First-principles data

| formula | symmetry | case | theory | remark | result |
|---|---|---|---|---|---|
| ruthenium nickel silicide (RuNi₃Si₄) | R3 | Bi_Si defect (next to 6 Ni, 1 Ru and 6 Si), 1/16 substitution | r²SCAN+SOC | doubtful: it includes the strain energy of another functional's geometry | substitution energy 3.9 eV |
| Ti₃Rh₄Au intermetallic | R3̄m | neutral Au_Rh defect (11-fold site), calculated in a cell of 32 atoms | HSE12s | - | N(E) within ~0.4 eV of EF 0.540 states/eV per atom |